Relaxed structures from a DFT study of B2H6 adsorbed on fluorinated anatase TiO2(101), with 5.2 terminal F and 5.2 bridging F per nm²

They can include metastable forms and reference structures, such as a clean host or a free molecule. Learned potentials proposed many of the starting structures, and made any amorphous part.

A slab (B2F24H6O84Ti48), relaxed in r2SCAN+rVV10 with the first 42 atoms held:
164
Lattice="11.3252 0 0 0 10.2475 0 0 0 36" pbc="T T F"
F 3.767 3.546 5.002
F 7.538 3.544 5.002
F 11.314 3.545 5
F 1.879 8.669 5.002
F 5.65 8.667 5.001
F 9.429 8.669 5.001
F 3.764 1.224 6.089
F 7.542 1.224 6.09
F 11.317 1.224 6.089
F 1.877 6.347 6.089
F 5.652 6.347 6.089
F 9.429 6.348 6.089
Ti 3.766 3.128 6.697
Ti 7.542 3.128 6.697
Ti 11.317 3.127 6.695
Ti 1.878 8.25 6.697
Ti 5.652 8.25 6.696
Ti 9.428 8.251 6.696
O 1.878 3.411 6.979
O 5.653 3.412 6.982
O 9.428 3.411 6.98
O 3.765 8.535 6.982
O 7.541 8.535 6.98
O 11.316 8.536 6.98
O 3.765 4.921 7.495
O 7.541 4.921 7.494
O 11.316 4.92 7.494
O 1.878 10.044 7.495
O 5.653 10.044 7.493
O 9.428 10.045 7.494
Ti 3.766 0.142 7.724
Ti 7.541 0.141 7.724
Ti 11.317 0.142 7.724
Ti 1.879 5.265 7.725
Ti 5.654 5.265 7.725
Ti 9.43 5.266 7.725
O 3.767 1.957 8.402
O 7.542 1.957 8.403
O 11.316 1.958 8.403
O 1.879 7.081 8.402
O 5.655 7.081 8.403
O 9.43 7.081 8.403
O 1.878 4.925 9.567
O 5.654 4.925 9.568
O 9.429 4.925 9.568
O 3.767 10.049 9.567
O 7.541 10.048 9.568
O 11.316 10.049 9.567
Ti 3.767 1.677 10.264
Ti 7.542 1.676 10.264
Ti 11.316 1.676 10.264
Ti 1.879 6.8 10.265
Ti 5.655 6.8 10.265
Ti 9.43 6.799 10.265
O 1.879 2.02 10.467
O 5.654 2.019 10.468
O 9.429 2.019 10.469
O 3.767 7.143 10.468
O 7.542 7.143 10.469
O 11.317 7.143 10.468
O 3.767 3.509 11.025
O 7.542 3.509 11.025
O 11.317 3.509 11.025
O 1.879 8.633 11.024
O 5.655 8.632 11.025
O 9.429 8.633 11.025
Ti 1.879 3.854 11.221
Ti 5.654 3.855 11.222
Ti 9.429 3.855 11.223
Ti 3.767 8.978 11.22
Ti 7.542 8.979 11.222
Ti 11.317 8.979 11.222
O 3.767 0.59 11.905
O 7.542 0.589 11.907
O 11.317 0.589 11.907
O 1.879 5.712 11.906
O 5.655 5.712 11.907
O 9.43 5.712 11.908
O 1.879 3.555 13.095
O 5.655 3.554 13.095
O 9.429 3.555 13.096
O 3.767 8.68 13.092
O 7.543 8.679 13.095
O 11.316 8.679 13.095
Ti 3.767 0.288 13.772
Ti 7.542 0.286 13.775
Ti 11.317 0.286 13.775
Ti 1.879 5.41 13.774
Ti 5.656 5.41 13.775
Ti 9.43 5.409 13.776
O 1.879 0.635 13.976
O 5.655 0.635 13.976
O 9.43 0.634 13.978
O 3.767 5.757 13.975
O 7.543 5.757 13.978
O 11.317 5.757 13.978
O 3.767 2.122 14.539
O 7.542 2.122 14.54
O 11.317 2.122 14.539
O 1.879 7.245 14.535
O 5.656 7.245 14.535
O 9.43 7.245 14.539
Ti 1.879 2.46 14.748
Ti 5.655 2.46 14.749
Ti 3.767 7.58 14.745
Ti 7.543 7.583 14.75
Ti 11.317 7.583 14.749
Ti 9.43 2.459 14.752
O 1.879 4.347 15.43
O 5.656 4.347 15.43
O 9.43 4.346 15.432
O 3.767 9.47 15.425
O 7.542 9.471 15.431
O 11.317 9.471 15.431
O 1.879 2.191 16.61
O 5.655 2.191 16.61
O 9.43 2.19 16.612
O 3.768 7.312 16.602
O 7.542 7.314 16.611
O 11.319 7.314 16.611
Ti 1.879 4.035 17.262
Ti 5.655 4.035 17.262
Ti 9.43 4.035 17.265
Ti 3.768 9.156 17.253
Ti 7.543 9.156 17.263
Ti 11.318 9.155 17.262
O 3.767 4.367 17.51
O 7.542 4.367 17.514
O 11.318 4.367 17.514
O 1.879 9.489 17.511
O 5.655 9.489 17.512
O 9.43 9.491 17.513
O 3.767 0.754 18.021
O 7.541 0.754 18.037
O 11.319 0.754 18.038
O 1.88 5.88 18.033
O 5.655 5.879 18.034
O 9.43 5.879 18.035
Ti 1.881 1.035 18.322
Ti 5.654 1.035 18.322
Ti 9.43 1.034 18.33
Ti 3.766 6.158 18.331
Ti 7.54 6.159 18.333
Ti 11.317 6.159 18.334
F 1.881 2.939 18.907
F 5.655 2.939 18.907
F 9.43 2.939 18.91
F 3.767 8.059 18.893
F 7.545 8.062 18.91
F 11.314 8.062 18.91
F 1.904 0.616 20.02
F 5.631 0.617 20.021
F 9.43 0.612 20.023
F 3.768 5.719 20.02
F 7.542 5.73 20.024
F 11.32 5.731 20.025
H 2.299 8.004 21.18
H 5.236 8.013 21.184
H 3.763 9.396 21.476
B 2.888 8.588 22.033
B 4.641 8.594 22.035
H 3.766 7.772 22.572
H 2.315 9.172 22.894
H 5.207 9.181 22.898

A slab (B2F24H6O84Ti48), relaxed in r2SCAN+rVV10 with the first 42 atoms held:
164
Lattice="11.3252 0 0 0 10.2475 0 0 0 36" pbc="T T F"
F 3.767 3.546 5.002
F 7.538 3.544 5.002
F 11.314 3.545 5
F 1.879 8.669 5.002
F 5.65 8.667 5.001
F 9.429 8.669 5.001
F 3.764 1.224 6.089
F 7.542 1.224 6.09
F 11.317 1.224 6.089
F 1.877 6.347 6.089
F 5.652 6.347 6.089
F 9.429 6.348 6.089
Ti 3.766 3.128 6.697
Ti 7.542 3.128 6.697
Ti 11.317 3.127 6.695
Ti 1.878 8.25 6.697
Ti 5.652 8.25 6.696
Ti 9.428 8.251 6.696
O 1.878 3.411 6.979
O 5.653 3.412 6.982
O 9.428 3.411 6.98
O 3.765 8.535 6.982
O 7.541 8.535 6.98
O 11.316 8.536 6.98
O 3.765 4.921 7.495
O 7.541 4.921 7.494
O 11.316 4.92 7.494
O 1.878 10.044 7.495
O 5.653 10.044 7.493
O 9.428 10.045 7.494
Ti 3.766 0.142 7.724
Ti 7.541 0.141 7.724
Ti 11.317 0.142 7.724
Ti 1.879 5.265 7.725
Ti 5.654 5.265 7.725
Ti 9.43 5.266 7.725
O 3.767 1.957 8.402
O 7.542 1.957 8.403
O 11.316 1.958 8.403
O 1.879 7.081 8.402
O 5.655 7.081 8.403
O 9.43 7.081 8.403
O 1.878 4.925 9.568
O 5.653 4.925 9.568
O 9.429 4.925 9.567
O 3.766 10.049 9.568
O 7.54 10.048 9.567
O 11.316 10.049 9.567
Ti 3.766 1.676 10.265
Ti 7.541 1.676 10.264
Ti 11.316 1.676 10.264
Ti 1.879 6.8 10.265
Ti 5.653 6.8 10.265
Ti 9.429 6.8 10.265
O 1.879 2.019 10.468
O 5.653 2.019 10.469
O 9.429 2.019 10.469
O 3.766 7.143 10.468
O 7.541 7.143 10.468
O 11.317 7.143 10.468
O 3.766 3.509 11.025
O 7.541 3.509 11.024
O 11.317 3.509 11.024
O 1.879 8.633 11.025
O 5.653 8.632 11.026
O 9.429 8.633 11.025
Ti 1.879 3.855 11.222
Ti 5.653 3.855 11.222
Ti 9.429 3.854 11.221
Ti 3.766 8.979 11.222
Ti 7.541 8.979 11.221
Ti 11.316 8.979 11.221
O 3.766 0.589 11.907
O 7.54 0.588 11.907
O 11.318 0.588 11.907
O 1.879 5.713 11.907
O 5.653 5.713 11.907
O 9.429 5.713 11.906
O 1.879 3.556 13.095
O 5.653 3.556 13.095
O 9.428 3.556 13.092
O 3.766 8.679 13.096
O 7.541 8.678 13.095
O 11.316 8.678 13.095
Ti 3.766 0.286 13.775
Ti 7.54 0.286 13.774
Ti 11.317 0.286 13.774
Ti 1.879 5.41 13.775
Ti 5.653 5.41 13.775
Ti 9.428 5.411 13.772
O 1.879 0.634 13.978
O 5.653 0.634 13.978
O 9.429 0.633 13.975
O 3.766 5.759 13.978
O 7.541 5.759 13.976
O 11.316 5.759 13.976
O 3.766 2.122 14.539
O 7.54 2.122 14.534
O 11.317 2.122 14.535
O 1.879 7.245 14.539
O 5.653 7.245 14.54
O 9.428 7.246 14.539
Ti 1.879 2.459 14.75
Ti 9.428 2.457 14.746
Ti 7.541 7.584 14.748
Ti 11.316 7.583 14.748
Ti 5.653 2.459 14.75
Ti 3.766 7.583 14.751
O 1.879 4.347 15.431
O 5.654 4.347 15.431
O 9.428 4.347 15.425
O 3.766 9.471 15.432
O 7.54 9.471 15.43
O 11.317 9.47 15.43
O 1.878 2.191 16.611
O 5.654 2.191 16.61
O 9.428 2.188 16.601
O 3.765 7.314 16.612
O 7.54 7.315 16.61
O 11.317 7.314 16.61
Ti 1.878 4.032 17.262
Ti 5.653 4.032 17.263
Ti 9.428 4.033 17.254
Ti 3.766 9.159 17.264
Ti 7.541 9.16 17.262
Ti 11.317 9.159 17.262
O 3.766 4.367 17.512
O 7.54 4.364 17.513
O 11.316 4.366 17.51
O 1.879 9.491 17.515
O 5.653 9.491 17.514
O 9.429 9.491 17.51
O 3.766 0.756 18.037
O 7.541 0.756 18.033
O 11.316 0.756 18.032
O 1.877 5.877 18.039
O 5.655 5.878 18.036
O 9.428 5.878 18.021
Ti 1.878 1.035 18.333
Ti 5.654 1.035 18.334
Ti 9.429 1.034 18.33
Ti 3.766 6.158 18.331
Ti 7.541 6.16 18.32
Ti 11.315 6.159 18.323
F 1.881 2.938 18.91
F 5.647 2.937 18.91
F 9.434 2.936 18.892
F 3.767 8.062 18.91
F 7.542 8.064 18.907
F 11.316 8.062 18.908
F 1.875 0.608 20.025
F 5.657 0.606 20.025
F 9.429 0.597 20.02
F 3.768 5.735 20.023
F 7.562 5.745 20.02
F 11.289 5.738 20.02
H 7.882 2.883 21.101
H 10.824 2.918 21.212
H 9.325 4.279 21.467
B 8.438 3.457 21.983
B 10.19 3.478 22.049
H 9.304 2.635 22.534
H 7.832 4.022 22.833
H 10.715 4.056 22.943

A slab (B2F24H6O84Ti48), relaxed in r2SCAN+rVV10 with the first 42 atoms held:
164
Lattice="11.3252 0 0 0 10.2475 0 0 0 36" pbc="T T F"
F 3.767 3.546 5.002
F 7.538 3.544 5.002
F 11.314 3.545 5
F 1.879 8.669 5.002
F 5.65 8.667 5.001
F 9.429 8.669 5.001
F 3.764 1.224 6.089
F 7.542 1.224 6.09
F 11.317 1.224 6.089
F 1.877 6.347 6.089
F 5.652 6.347 6.089
F 9.429 6.348 6.089
Ti 3.766 3.128 6.697
Ti 7.542 3.128 6.697
Ti 11.317 3.127 6.695
Ti 1.878 8.25 6.697
Ti 5.652 8.25 6.696
Ti 9.428 8.251 6.696
O 1.878 3.411 6.979
O 5.653 3.412 6.982
O 9.428 3.411 6.98
O 3.765 8.535 6.982
O 7.541 8.535 6.98
O 11.316 8.536 6.98
O 3.765 4.921 7.495
O 7.541 4.921 7.494
O 11.316 4.92 7.494
O 1.878 10.044 7.495
O 5.653 10.044 7.493
O 9.428 10.045 7.494
Ti 3.766 0.142 7.724
Ti 7.541 0.141 7.724
Ti 11.317 0.142 7.724
Ti 1.879 5.265 7.725
Ti 5.654 5.265 7.725
Ti 9.43 5.266 7.725
O 3.767 1.957 8.402
O 7.542 1.957 8.403
O 11.316 1.958 8.403
O 1.879 7.081 8.402
O 5.655 7.081 8.403
O 9.43 7.081 8.403
O 1.878 4.925 9.567
O 5.654 4.925 9.568
O 9.428 4.925 9.568
O 3.766 10.049 9.567
O 7.54 10.048 9.568
O 11.316 10.049 9.567
Ti 3.767 1.676 10.265
Ti 7.541 1.676 10.264
Ti 11.316 1.676 10.264
Ti 1.879 6.801 10.264
Ti 5.654 6.8 10.265
Ti 9.429 6.8 10.265
O 1.879 2.019 10.468
O 5.654 2.019 10.469
O 9.428 2.019 10.469
O 3.766 7.144 10.467
O 7.541 7.143 10.468
O 11.316 7.143 10.468
O 3.767 3.509 11.024
O 7.541 3.509 11.025
O 11.316 3.509 11.024
O 1.879 8.633 11.025
O 5.654 8.632 11.026
O 9.429 8.633 11.025
Ti 1.879 3.854 11.22
Ti 5.654 3.855 11.222
Ti 9.428 3.855 11.222
Ti 3.767 8.979 11.221
Ti 7.541 8.979 11.222
Ti 11.316 8.979 11.221
O 3.767 0.589 11.906
O 7.541 0.588 11.907
O 11.316 0.588 11.907
O 1.879 5.714 11.905
O 5.654 5.713 11.907
O 9.429 5.713 11.907
O 1.879 3.556 13.092
O 5.654 3.556 13.095
O 9.428 3.556 13.095
O 3.766 8.678 13.095
O 7.541 8.679 13.096
O 11.316 8.678 13.095
Ti 3.767 0.287 13.774
Ti 7.541 0.286 13.775
Ti 11.315 0.287 13.774
Ti 1.879 5.411 13.772
Ti 5.654 5.41 13.775
Ti 9.428 5.41 13.775
O 1.879 0.633 13.975
O 5.654 0.634 13.978
O 9.428 0.634 13.978
O 3.766 5.759 13.976
O 7.541 5.759 13.977
O 11.316 5.759 13.976
O 3.767 2.122 14.535
O 7.541 2.122 14.539
O 11.315 2.122 14.535
O 1.879 7.246 14.539
O 5.654 7.245 14.539
O 9.429 7.245 14.539
Ti 1.878 2.457 14.745
Ti 5.654 2.459 14.75
Ti 9.428 2.459 14.75
Ti 3.767 7.584 14.747
Ti 11.316 7.584 14.748
Ti 7.541 7.583 14.751
O 1.879 4.347 15.425
O 5.654 4.347 15.431
O 9.428 4.347 15.431
O 3.767 9.471 15.43
O 7.541 9.471 15.432
O 11.315 9.471 15.43
O 1.878 2.188 16.601
O 5.653 2.191 16.61
O 9.429 2.191 16.611
O 3.767 7.315 16.61
O 7.541 7.315 16.612
O 11.315 7.315 16.61
Ti 1.878 4.034 17.253
Ti 5.654 4.032 17.263
Ti 9.428 4.032 17.263
Ti 3.766 9.16 17.262
Ti 7.541 9.159 17.264
Ti 11.316 9.16 17.262
O 3.767 4.365 17.511
O 7.541 4.367 17.513
O 11.316 4.365 17.511
O 1.878 9.491 17.51
O 5.654 9.491 17.514
O 9.428 9.491 17.514
O 3.766 0.756 18.032
O 7.541 0.756 18.036
O 11.316 0.756 18.033
O 1.878 5.878 18.02
O 5.652 5.878 18.037
O 9.43 5.878 18.038
Ti 1.878 1.034 18.33
Ti 5.653 1.035 18.333
Ti 9.429 1.035 18.334
Ti 3.765 6.16 18.321
Ti 7.541 6.158 18.331
Ti 11.317 6.159 18.321
F 1.878 2.936 18.892
F 5.657 2.938 18.91
F 9.425 2.938 18.91
F 3.765 8.064 18.907
F 7.541 8.063 18.91
F 11.317 8.064 18.907
F 1.879 0.597 20.02
F 5.65 0.607 20.025
F 9.432 0.608 20.025
F 0.015 5.742 20.02
F 3.742 5.742 20.02
F 7.54 5.736 20.023
H 0.397 2.905 21.155
H 3.341 2.906 21.165
H 1.867 4.286 21.464
B 0.989 3.476 22.014
B 2.742 3.477 22.02
H 1.864 2.647 22.539
H 0.419 4.051 22.882
H 3.305 4.053 22.892

A slab (B2F24H6O84Ti48), relaxed in r2SCAN+rVV10 with the first 42 atoms held:
164
Lattice="11.3252 0 0 0 10.2475 0 0 0 36" pbc="T T F"
F 3.767 3.546 5.002
F 7.538 3.544 5.002
F 11.314 3.545 5
F 1.879 8.669 5.002
F 5.65 8.667 5.001
F 9.429 8.669 5.001
F 3.764 1.224 6.089
F 7.542 1.224 6.09
F 11.317 1.224 6.089
F 1.877 6.347 6.089
F 5.652 6.347 6.089
F 9.429 6.348 6.089
Ti 3.766 3.128 6.697
Ti 7.542 3.128 6.697
Ti 11.317 3.127 6.695
Ti 1.878 8.25 6.697
Ti 5.652 8.25 6.696
Ti 9.428 8.251 6.696
O 1.878 3.411 6.979
O 5.653 3.412 6.982
O 9.428 3.411 6.98
O 3.765 8.535 6.982
O 7.541 8.535 6.98
O 11.316 8.536 6.98
O 3.765 4.921 7.495
O 7.541 4.921 7.494
O 11.316 4.92 7.494
O 1.878 10.044 7.495
O 5.653 10.044 7.493
O 9.428 10.045 7.494
Ti 3.766 0.142 7.724
Ti 7.541 0.141 7.724
Ti 11.317 0.142 7.724
Ti 1.879 5.265 7.725
Ti 5.654 5.265 7.725
Ti 9.43 5.266 7.725
O 3.767 1.957 8.402
O 7.542 1.957 8.403
O 11.316 1.958 8.403
O 1.879 7.081 8.402
O 5.655 7.081 8.403
O 9.43 7.081 8.403
O 1.878 4.925 9.567
O 5.654 4.925 9.568
O 9.428 4.925 9.568
O 3.767 10.049 9.567
O 7.54 10.048 9.568
O 11.316 10.049 9.567
Ti 3.767 1.676 10.265
Ti 7.541 1.676 10.264
Ti 11.316 1.676 10.264
Ti 1.879 6.801 10.264
Ti 5.654 6.8 10.265
Ti 9.429 6.8 10.265
O 1.879 2.019 10.468
O 5.654 2.019 10.469
O 9.429 2.019 10.469
O 3.767 7.143 10.467
O 7.542 7.143 10.468
O 11.316 7.143 10.468
O 3.767 3.509 11.024
O 7.541 3.509 11.025
O 11.316 3.509 11.024
O 1.879 8.633 11.025
O 5.654 8.632 11.026
O 9.429 8.633 11.025
Ti 1.879 3.854 11.22
Ti 5.654 3.855 11.222
Ti 9.429 3.855 11.222
Ti 3.767 8.979 11.221
Ti 7.541 8.979 11.223
Ti 11.316 8.979 11.221
O 3.767 0.588 11.906
O 7.542 0.588 11.908
O 11.316 0.588 11.907
O 1.879 5.713 11.905
O 5.654 5.713 11.907
O 9.429 5.712 11.907
O 1.879 3.556 13.092
O 5.655 3.556 13.095
O 9.428 3.555 13.095
O 3.767 8.678 13.095
O 7.542 8.679 13.096
O 11.316 8.678 13.095
Ti 3.767 0.286 13.774
Ti 7.541 0.286 13.775
Ti 11.316 0.286 13.774
Ti 1.879 5.411 13.772
Ti 5.654 5.41 13.775
Ti 9.429 5.41 13.775
O 1.879 0.633 13.975
O 5.654 0.634 13.978
O 9.428 0.634 13.978
O 3.767 5.759 13.976
O 7.541 5.758 13.978
O 11.316 5.759 13.976
O 3.767 2.122 14.534
O 7.541 2.122 14.539
O 11.316 2.122 14.535
O 1.879 7.246 14.539
O 5.654 7.245 14.539
O 9.429 7.245 14.539
Ti 1.879 2.457 14.745
Ti 5.654 2.459 14.75
Ti 9.429 2.459 14.75
Ti 3.767 7.584 14.747
Ti 11.316 7.583 14.748
Ti 7.541 7.583 14.751
O 1.879 4.346 15.425
O 5.654 4.347 15.431
O 9.429 4.347 15.431
O 3.767 9.471 15.43
O 7.541 9.47 15.432
O 11.315 9.47 15.43
O 1.879 2.188 16.601
O 5.653 2.191 16.61
O 9.43 2.191 16.61
O 3.768 7.315 16.61
O 7.542 7.314 16.612
O 11.315 7.314 16.61
Ti 1.879 4.033 17.253
Ti 5.654 4.032 17.262
Ti 9.429 4.032 17.262
Ti 3.767 9.159 17.262
Ti 7.541 9.158 17.264
Ti 11.316 9.159 17.262
O 3.767 4.365 17.512
O 7.542 4.367 17.512
O 11.316 4.365 17.511
O 1.879 9.491 17.51
O 5.654 9.491 17.514
O 9.429 9.491 17.514
O 3.766 0.756 18.033
O 7.541 0.755 18.036
O 11.317 0.756 18.032
O 1.879 5.878 18.02
O 5.652 5.877 18.037
O 9.431 5.877 18.039
Ti 1.879 1.034 18.33
Ti 5.653 1.035 18.334
Ti 9.429 1.035 18.333
Ti 3.766 6.159 18.32
Ti 7.541 6.158 18.331
Ti 11.317 6.159 18.322
F 1.876 2.936 18.892
F 5.658 2.937 18.91
F 9.426 2.938 18.91
F 3.765 8.063 18.907
F 7.541 8.062 18.91
F 11.317 8.063 18.907
F 1.879 0.597 20.019
F 5.651 0.607 20.025
F 9.432 0.608 20.024
F 0.018 5.74 20.02
F 3.742 5.743 20.02
F 7.54 5.735 20.023
H 3.383 2.894 21.133
H 0.439 2.907 21.179
H 1.921 4.279 21.467
B 1.05 3.47 22.03
B 2.803 3.463 22.002
H 1.931 2.634 22.533
H 0.501 4.044 22.912
H 3.385 4.032 22.867
